Simulation summary

1. O vacancy with added N near the amorphous Al<sub>2</sub>O<sub>3</sub>/amorphous InGaZnO<sub>4</sub> interface, 2.5 angstroms inside the InGaZnO<sub>4</sub> (amorphous) from interface 2: HISS (remark: one site in one model; a metastable level in HSE06; the glass itself may hold the carrier; includes a wider rearrangement of the stack; the same calculation in HSE06 missed its lab check) +2/+1 trap level above the valence band edge of amorphous InGaZnO<sub>4</sub> 2.70 eV, +1/0 trap level above the valence band edge of amorphous InGaZnO<sub>4</sub> 3.35 eV
2. an adatom of Ru on free-standing monolayer 2H-WS2: HSE06 preferred charge state when the Fermi level lies at the middle of the band gap 0.00 e, largest stable q (signed) 1 e, most negative thermodynamically stable charge -1 e
3. gas-phase reaction FeCp2 → FeCp + Cp: PBE0-D3(BJ) Fe-C bond distance to the departing ligand in the reactant complex 2.038 Å, overall Wiberg-Mayer bond order between the leaving ligand and the rest of the complex 1.65, Bader fragment charge of the leaving ligand before dissociation -0.39 e, electronic bond dissociation energy without fragment relaxation 495 kJ mol⁻¹
4. single Mo atom on free-standing monolayer 1H-WS<sub>2</sub> with a V_WS3 vacancy complex (one W and three neighbouring S, cut from the upper face): RPBE on r2SCAN+rVV10 geometries (remark: the same calculation in r2SCAN+rVV10 missed its lab check; the top is a crossing of two electronic states) transition-state energy relative to the isolated atom, for passage through the sheet -6.12 eV, ΔE<sub>TS</sub> for passing through the sheet (ref. adatom on pristine sheet) -5.81 eV
5. an isolated pair of neutral In and La atoms, lowest electronic state found, head-on collision, by centre-of-mass energy: scalar-relativistic MP2 (remark: not checked against measurements) minimum approach distance at an energy of 1000 eV 0.737 Å, minimum approach distance at an energy of 3000 eV 0.532 Å
6. one Co atom on free-standing monolayer h-BN with a single B vacancy, where it lands: r2SCAN+rVV10 electrons lost by Co according to Bader charge analysis 1.08 e, Hirshfeld-partitioned spin magnetization on Co 0.00 Bohr magnetons, N↑ − N↓ 0 Bohr magnetons, shortest Co-N distance 1.75 Å
7. B_i at the Σ9(221)[1-10] STGB in NiAl (CsCl type), GB solute coverage = 1.35 atoms nm⁻²: r2SCAN (remark: a lower structure may exist) minimum B-Ni distance 1.97 Å, minimum B-Al distance 2.12 Å, additional expansion perpendicular to the boundary plane vs. the clean boundary 0.14 Å
8. Hf(N(CH3)2)2Cp adsorbed on Si-terminated HfSi(210) (axes b < c < a): rev-vdW-DF2 minimum adsorbate–surface Hf–Si distance 2.74 Å, shortest bond from adsorbate Hf to surface Hf 3.42 Å, minimum adsorbate–surface N–Hf distance 2.27 Å, longest Hf–N bond in the adsorbed species 2.31 Å, longest C–N bond in the adsorbed species 1.49 Å, longest Hf–C bond in the adsorbed species 2.74 Å
9. Ni2Al3 [P-3m1], Ni on Al's site, the 2d Al site: RPBE + defect scattering theory (remark: not checked against measurements) average residual resistivity per at.% over crystal directions, dilute limit 19.2 μΩ cm per at.%
10. unmodified Cu<sub>2</sub>O (111) surface, ordered monolayer of the thiol C6H5F9S (R-SH → RS* + H*, R = 1H,1H,2H,2H-perfluorohexyl, H* on a surface anion), 2.15 molecules/nm², 2 per cell: BEEF-vdW on rev-vdW-DF2 geometries (remark: not checked against measurements; a non-stoichiometric surface may be more stable; includes a rearrangement of the surface) reaction energy per molecule relative to the uncoated surface and gas-phase molecules (negative = favorable) -2.16 eV
11. monoclinic indium gallium zinc oxide (InGaZnO<sub>4</sub>) [P2/m, no. 10], sulfur replacing oxygen, cation-ordered structure, O site coordinated by 2 Ga + 2 Zn, average distance 1.99 Å, total magnetic moment 1 μB for q = +3 and 0 μB for q = +2, metastable configuration for q = +3: HISS (remark: one charge is never the lowest (negative U); an unsure charge correction; such barriers missed their lab check, and real ones can be far lower) classical activation energy for electron capture at charge +3, from the CC diagram 1.85 eV, activation barrier for capture of an electron at charge +3, Marcus model 1.39 eV, classical hole capture barrier at charge +2 from the configuration coordinate diagram 0.07 eV, ΔE<sub>b</sub> for h⁺ capture (Marcus), initial charge state +2 0.07 eV
12. gas-phase reaction Ru(CH2CHCH2)2(cod) → Ru(CH2CHCH2)2 + cod, cod: 1,5-cyclooctadiene: optB88-vdW//PBE0-D3(BJ) (remark: not checked against measurements; a ground state's spin is unsure) molar reaction enthalpy at 298 K 235.9 kJ mol⁻¹
13. loss of one N atom from adsorbed CH<sub>3</sub>N to the Ru(0001) surface, leaving CH<sub>3</sub>* and N*: harmonic transition-state theory on r2SCAN+rVV10//rev-vdW-DF2 (remark: the same calculation in rev-vdW-DF2 missed its lab check on barriers) lg(k<sub>fwd</sub>/s⁻¹) at 200 °C -1.9, lg(k<sub>fwd</sub>/s⁻¹) at 300 °C 0.8, lg(k<sub>fwd</sub>/s⁻¹) at 400 °C 2.7, log10 of the reverse rate constant in s⁻¹ at 300 °C, per site at unit coverages -3.7
14. W [Im-3m], Ni on W's site at the 1/2⟨111⟩ edge dislocation, Burgers vector 1/2⟨111⟩, line along ⟨112⟩, glide plane (110), one defect per 7.7 Å of line: RPBE on PBEsol geometries (remark: the same calculation in r2SCAN missed its lab check) dislocation binding energy E<sub>b</sub> (E<sub>b</sub> > 0 means attraction) 1.68 eV
15. gas-phase dissociative ionization e⁻ + SiMe2(OSiMe3)2 → (CH3)3SiOSi(CH3)OSi(CH3)3 + CH3⁺ + 2 e⁻, parent molecule: octamethyltrisiloxane: PBE0-D3(BJ)//ωB97X-D3(BJ) (remark: not checked against measurements) thermochemical reaction threshold ΔE(0 K) 13.91 eV
16. zinc-blende Si<sub>0.5</sub>Ge<sub>0.5</sub>, germanium vacancy, an ordered alloy, charge -1, spin 1/2, about Cs symmetry, nucleus: Ge with 4 Si at 2.40 to 2.46 Å, 2.46 Å from the atom with the most spin: PBEsol on HSE06 geometries (remark: a lower, rearranged state exists; the state is in doubt; the ground state is unsure; the isotropic part lacks core polarization) isotropic ⁷³Ge hyperfine constant -15.8 MHz, ⁷³Ge axial hyperfine parameter b (defined by A∥ = a + 2b) -2.32 MHz